Computed values

gaseous SiH2IOC(CH3)(O) by ωB97X-D3(BJ) -> electric dipole moment 2.47 D
amorphous Ga-Zn oxide (Ga:Zn = 1:1), Zn atom (bonded to 4 O; 2.66 Å from the defect) at interstitial H (charge -1; as a hydroxyl; nearest metals Ga at 2.3 Å, Zn at 2.4 Å, Zn at 2.6 Å, Zn at 2.7 Å and Zn at 2.9 Å) by r2SCAN (remark: not checked against measurements; a learned potential made the glass; metals trap two of the electrons; without the cell's charged background, about 0.2 eV higher per unit of positive charge; with the core hole its sign may differ) -> initial-state ΔBE(Zn 1s) vs. the Zn mean in the defect-free film 0.26 eV, ΔEB(Zn 1s, initial state) with respect to the same site in the defect-free cell 0.23 eV
Ru (ruthenium) (space group P6_3/mmc, No. 194), randomly distributed substitutional Re on Ru sites, 6.2 defects per 100 lattice sites, static lattice, directionally averaged by LDA + Kubo-Greenwood on PBEsol geometries -> electrical resistivity in the T → 0 limit 3.5 μΩ cm, residual resistivity per unit defect concentration 0.56 μΩ cm per % of sites
alpha-alumina (space group R-3c, No. 167), substitutional rhodium on the aluminum site (Rh_Al), charge +2, spin 1, about C1 symmetry, nucleus: O with 4 Al at 1.85 to 2.02 Å, 3.48 Å from the atom with the most spin, mean of 2 alike by HSE06 -> p-orbital spin population in the atom's PAW sphere 0.018 electrons
Cp-forming step cyclo[CH(SiCl3)CHCHCHCH]* → (Cp)* + SiCl3* at the Si-terminated ZrSi2(021) surface (c < a < b axis convention) by harmonic transition-state theory on optB88-vdW//rev-vdW-DF2 (remark: the same calculation in rev-vdW-DF2 missed its lab check on barriers) -> log10 of the forward rate constant in s⁻¹ at 200 °C -2.1, log10 of the forward rate constant in s⁻¹ at 300 °C 0.8, log10 of the forward rate constant in s⁻¹ at 400 °C 2.8, log₁₀(k_−1/s⁻¹), reverse step, per site with θ = 1 for each reacting adsorbate, T = 300 °C -4.6, log10 of the fraction of gas-phase collisions with the surface that lead to reaction at 300 °C -5.4
HfF4(100) facet, ligand transfer F* + CH3COOH → CH3COO* + HF, which hands CH3COO to a top Hf atom (originally bonded to 6 F), cell area 1.52 nm² by r2SCAN+rVV10 (remark: not checked against measurements; the product has a lower form) -> ΔE (separated reactants → separated products) -0.26 eV, product desorption energy 0.81 eV
GaSb (gallium antimonide), substitutional beryllium on the gallium site adjacent to a vacancy on the antimony sublattice (Be_Ga–V_Sb), charge +2, C3v symmetry, local vibrational mode: the 2nd highest of 2 by r2SCAN -> harmonic vibrational frequency 268 1/cm, harmonic wavenumber for a supercell of 64 lattice sites with single-k-point sampling 271 1/cm
TiSi2 (space group Fddd), Bi on Si's site by PBEsol on r2SCAN geometries (remark: not checked against measurements) -> heat of solution of bismuth (references: bulk Bi and bulk Si) 2.39 eV
α-cristobalite SiO2(101) with a single-silanol surface concentration of 4.9 × 10¹⁴ cm⁻², reaction O-InMe2* + MeOH → O-InMe(OMe)* + CH4 (co-reactant's ligand exchange; following O-H* + InMe3 → O-InMe2* + CH4; the grafted In is bonded to one O and one OH of the surface), simulation cell of area 1.63 nm² by r2SCAN+rVV10 -> lower bound on the imaginary frequency of the transition state 1096 1/cm
bare RuAl (110) substrate, surface Ru atom (bonded to 6 Al and 4 Ru, and to Ru of the adsorbate; 0.1 Å above the adsorbate-free surface's top heavy atom) beside intact adsorbed RuCp2, at a coverage of 1.00/nm² by r2SCAN ΔSCF on r2SCAN+rVV10 geometries (remark: its lab check passed, but had no case like this; partly dissociated, with a bond stretched by over 18%; its calibration, in a metal, may not carry over; at best metastable, as a reacted form is lower) -> Ru 3d5/2 core-level binding energy relative to EF (calibrated against one experimental peak) 278.56 eV
H-terminated 4H-SiC(0001) (one H per surface Si atom), etch step (*C)3Si• + HF(g) → (*C)3SiF + H(g) (the dangling bond taking F from HF), in-plane cell area of 0.98 nm² by HSE06-D3(BJ)//r2SCAN+rVV10 with a CCSD(T) cluster correction (remark: this method missed its lab check on barriers; a lower path may exist; on the hexagonally stacked one of this polytype's two terraces; semilocal DFT tends to lower or remove radicals' barriers) -> Ea (from the adsorbed state) 1.12 eV, saddle-point energy relative to the separated-reactant asymptote 1.02 eV
elementary step SiH3Cl* → SiH2Cl* + H* on TaSi2(10-12) (Si termination) with N(CH3)2 pre-adsorbed at 3.9 per nm², A = 1.53 nm² by harmonic transition-state theory on RPBE//rev-vdW-DF2 (remark: the saddle has no imaginary mode on a rigid slab; the layer rearranges into a higher form than its reference, and a lower one may exist; any barrier to entering the layer is left out) -> log10(reaction probability per collision from the gas) at 300 °C, site blocking by the layer ignored -11.3
Mo monomer at an A step (square microfacet) on Ag(111) by transition-state theory on r2SCAN+rVV10 (remark: this method missed its lab check on barriers; the adatom is metastable, as it's lower once it enters or rearranges the surface) -> Γ_hop per path for step descent at 25 °C 21000 s⁻¹, Γ_hop per path for step descent at 100 °C 790000 s⁻¹, Γ_hop per path for step descent at 250 °C 4.9e+07 s⁻¹, Γ_hop per path for step descent at 400 °C 4.8e+08 s⁻¹
diamond (carbon), nickel substitutional (Ni_C), charge -1, spin 3/2, about Td symmetry, nucleus: C with 4 C at 1.52 to 1.55 Å, 3.92 Å from the atom with the most spin, mean of 12 alike by HSE06 -> smallest-magnitude principal component of the carbon-13 HFC tensor 6.96 MHz, ¹³C hyperfine tensor eigenvalue with the second-largest absolute value 6.97 MHz, ¹³C hyperfine tensor eigenvalue with the largest absolute value 10.0 MHz, core spin-polarisation contribution to the ¹³C Fermi contact term -0.79 MHz
N-precovered Mo(321) (10.8 N per nm²) with adsorbed Mo(CO)2, A = 1.11 nm² by rev-vdW-DF2 (remark: this method missed its lab check on clean surfaces; the surface itself rearranges; the layer rearranges into a higher form than its reference, and a lower one may exist; the layer has a lower arrangement that the search missed; the search may have missed a lower arrangement of the layer; the clean surface was searched harder than the layer) -> ΔE_ads relative to the clean surface (positive = weaker adsorption) 1.35 eV
AlN(10-10), with one F on each top Al and one H on each top N, Si atom (in ClH2Si; bonded to 2 H and Cl, and to F of the surface) of reacted SiH2Cl2 (split into ClFH2Si (with F from the slab, with no bond to the surface) and Cl (on Al)), at a coverage of 1.08/nm² by HSE06 ΔSCF on r2SCAN+rVV10 geometries (remark: not checked against measurements; other products may be lower) -> Si 2p3/2 core-level shift relative to Si bonded to 2 H and 2 Cl in gas-phase SiH2Cl2 0.20 eV
anatase TiO2 co-doped with 1 Y and 1 Sb on Ti sites per 16 formula units, most favorable arrangement found, C2 symmetry, no external stress, a ≤ b in the ideal anatase frame by r2SCAN+rVV10 (remark: this method missed its lab check; the cell is polar, so this may be a frozen ferroelectric's response) -> soft-mode frequency along the a axis 245 1/cm, soft phonon frequency for polarization along b 245 1/cm, ω_soft (E ∥ c) 307 1/cm, relative contribution of the soft mode to the lattice dielectric constant along a 0.18, proportion of the ionic dielectric response along b arising from the soft phonon 0.18, soft-mode fraction of the ionic dielectric constant along c 0.20
amorphous InGaZnO4 with 6.9 OH per nm², band of the symmetric C-H stretch of CH3 bonded to C (2 modes per cell) at the reacting site before the step O-AlMe(OiPr)* + H2O → O-Al(OH)(OiPr)* + CH4 (earlier: AlMe2(OiPr) monomer binds at O-H and loses Me as CH4), 1.2 nm² cell by r2SCAN+rVV10 (remark: not checked against measurements; one small patch, and a learned potential made the glass) -> per-cell infrared absorption intensity for light polarized normal to the surface 5.5 km/mol
amorphous In-Ga-Zn oxide (In:Ga:Zn = 1:1:2), O atom (bonded to 2 In and 1 Ga; 2.42 Å from the defect) at interstitial H (charge -1; as a hydroxyl; nearest metals Zn at 2.4 Å, In at 2.6 Å, In at 2.7 Å, Ga at 2.9 Å and Zn at 2.9 Å) by HSE06 on r2SCAN geometries (remark: such values missed their lab check; a learned potential made the glass; it may ionize in a larger cell; metals trap two of the electrons, and in HSE06 such forms are almost never as stable as charge +1; includes a lasting rearrangement of the glass) -> ¹⁷O C_Q 4.55 MHz
zinc blende ZnS doped with 4.17% Ca on the cation sites, zero external stress, random alloy modelled by one Zn46Ca2S48 SQS by r2SCAN+rVV10 -> mean Bader charge on Zn atoms 0.96 e, mean Bader charge on Ca atoms 1.50 e, mean Bader charge on S atoms -0.99 e
bixbyite indium oxide (space group Ia-3, No. 206), substitutional molybdenum on the indium site adjacent to interstitial oxygen (Mo_In–O_i), charge 0, spin 1/2, on the In site with 6 O at a mean 2.19 Å, about C1 symmetry, nucleus: In with 6 O at 2.12 to 2.22 Å, 3.66 Å from the atom with the most spin by DD-PBE0 on HSE06 geometries (remark: rough, as it's sensitive to the k-mesh; the isotropic part lacks core polarization) -> isotropic part of the ¹¹⁵In hyperfine interaction 40.3 MHz, axial hyperfine parameter b for indium-115 (with A∥ = a + 2b) 2.13 MHz
ordered Hf0.5Zr0.5O2 (space group Pc, No. 7), substitutional lanthanum on the hafnium site adjacent to substitutional nitrogen on the oxygen site (La_Hf–N_O), polar orthorhombic phase, Hf and Zr in alternate (001) planes, charge 0, on the O site with 2 Hf at 2.12 to 2.24 Å and 2 Zr at 2.15 to 2.26 Å, atom: O with 2 Zr at 2.12 to 2.25 Å, 1 Hf at 2.16 Å and 1 La at 2.44 Å, 2.4 Å from the defect by PBEsol ΔSCF on r2SCAN geometries (remark: such values missed their lab check) -> O 1s binding energy shift with respect to the corresponding site in the pristine bulk -0.35 eV, O 1s core-level binding energy shift relative to the average over O sites in the perfect crystal -0.12 eV
amorphous Ga-Zn-O with Ga:Zn = 5:1, Zn atom (bonded to 5 O; 3.56 Å from the defect) at an O vacancy holding one H (charge +1; as H on metal; the missing O was bonded to 3 Ga; nearest metals Ga at 1.9 Å, Ga at 2.0 Å, Ga at 2.3 Å, Ga at 3.4 Å and Ga at 3.4 Å) by r2SCAN (remark: such values missed their lab check; a learned potential made the glass) -> ⁶⁷Zn NMR quadrupolar coupling parameter C_Q -11.5 MHz, quadrupole asymmetry parameter η 0.24
ScF3 bulk phase (space group Pm-3m), etch reaction ScF3(s) + 2 NMe3(g) → ScF3(NMe3)2(g) by r2SCAN+rVV10 -> overall reaction energy per atom removed 0.78 eV
product complex (PC) for the ligand exchange TaH2(CH3O)3(g) + SiH4(g) → TaH3(CH3O)2(g) + SiH3OCH3(g), in the singlet electronic state by ωB97X-D3(BJ) -> length of the Ta–O bond that is cleaved in the reaction 2.29 Å, Mayer bond index of the Ta-O bond that the reaction cleaves 0.24, length of the Si–H bond that is cleaved in the reaction 2.39 Å, Mayer bond index of the Si-H bond that the reaction cleaves 0.11, separation of the tantalum and hydrogen atoms between which the reaction forms a bond 1.79 Å, MBO(Ta–H) for the bond formed during the reaction 0.87
gaseous CoEt(CO)3, name: tricarbonyl(ethyl)cobalt by G0W0@ωB97X-D3(BJ)//ωB97X-D3(BJ) (remark: not checked against measurements) -> ionization energy of occupied level 13, counted from the highest, degenerate levels grouped 16.2 eV, ionization energy of occupied level 14, counted from the highest, degenerate levels grouped 16.2 eV, ionization energy of occupied level 15, counted from the highest, degenerate levels grouped 16.6 eV, ionization energy of occupied level 16, counted from the highest, degenerate levels grouped 18.7 eV, ionization energy of occupied level 17, counted from the highest, degenerate levels grouped 19.3 eV, ionization energy of occupied level 18, counted from the highest, degenerate levels grouped 20.4 eV
CuAu-type In0.5Ga0.5As, substitutional antimony on the gallium site (Sb_Ga), overall spin moment 0 μB when the defect charge is +2, 1 μB when it is +1 by HISS + one-dimensional multiphonon theory with HSE06 coupling (remark: such values missed their lab check badly, and real capture can be far faster) -> direct multiphonon electron capture cross-section at 300 K, charge state +2 5.8e-13 cm²
an O vacancy with 2 N in place of 2 O beside it near the interface of orthorhombic Hf0.5Zr0.5O2(100) on amorphous SiO2, 0.7 Å into the orthorhombic Hf0.5Zr0.5O2 from interface 1 by HISS (remark: one site in one model; involves a charge at which two N have bonded as N2 or its anion; the defect moves or rebonds away from this site; includes a wider rearrangement of the stack; the same calculation in HSE06 missed its lab check) -> trap level Et(+4/+3) referenced to EV of orthorhombic Hf0.5Zr0.5O2 2.96 eV, trap level Et(+3/0) referenced to EV of orthorhombic Hf0.5Zr0.5O2 3.99 eV
single Na atom adsorbed on Si(111) with a monolayer of H (one atop each top-layer Si atom) by r2SCAN+rVV10 (remark: this method missed its lab check on barriers; may depend on the cell and k-mesh) -> Ea for hopping along the fast-diffusion direction 0.169 eV
tBuNH2 adsorbed on bare monoclinic HfO2(-111), molecularly adsorbed at 0.76 per nm² by ωB97M-V//r2SCAN+rVV10 -> adsorption energy E_ads (negative = exothermic) -1.81 eV
beta-gallium oxide (space group C2/m, No. 12), substitutional iron on the gallium site adjacent to substitutional lithium on the gallium site (Fe_Ga–Li_Ga), energetically preferred configuration in each charge state by r2SCAN (remark: the supercell may bias an open shell's anisotropy; not checked against measurements) -> minimum eigenvalue of the elastic dipole tensor P(q = -1), electron chemical potential at the VBM (positive for a defect that expands the host) -2.8 eV, second-largest principal value of the elastic dipole tensor Pij at q = -1 with the Fermi level at the valence band edge (positive sign for expansion) 1.0 eV, P1 in the -1 charge state for EF = Ev (elastic dipole principal values ordered P1 ≥ P2 ≥ P3, positive for dilatation of the crystal) 2.0 eV
amorphous 3:1:2 indium-gallium-zinc oxide, O atom (bonded to 1 In, 1 Ga and 1 Zn; 3.23 Å from the defect) at interstitial H (charge -1; as a hydroxyl; nearest metals Ga at 2.4 Å, Ga at 2.5 Å, In at 2.6 Å, In at 2.7 Å and Zn at 3.2 Å) by r2SCAN (remark: such values missed their lab check; a learned potential made the glass; it may ionize in a larger cell; metals trap two of the electrons, and in HSE06 such forms are almost never as stable as charge +1) -> ¹⁷O C_Q 5.22 MHz, quadrupole asymmetry parameter η 0.76